First-principles data

the reaction CH3C(O)O* → CH2C(O)O* + H* on Mo(110) | optB88-vdW//rev-vdW-DF2 (remark: not checked against measurements) | surface reaction energy ΔE, each adsorbate in its own cell -0.19 eV
clean Ru(0001), reaction triazole → C2H2N3* + H* (by N-H scission; triazole = 1,2,4-triazole), supercell area of 1.01 nm² | r2SCAN+rVV10 (remark: not checked against measurements) | reaction energy from the separated reactants to the adsorbed products -2.45 eV